DFT results

Formula, Symmetry, Method, Lanthanum 5d density of states at the Fermi energy per eV per lanthanum atom, Lanthanum 4f density of states at the Fermi energy per eV per lanthanum atom, Silver 4d density of states at the Fermi energy per eV per silver atom, Gold 5d density of states at the Fermi energy per eV per gold atom, Silicon 3p density of states at the Fermi energy per eV per silicon atom
La2AgAu4Si3, P-4m2, r²SCAN, 0.90, 0.11, 0.058, 0.10, 0.37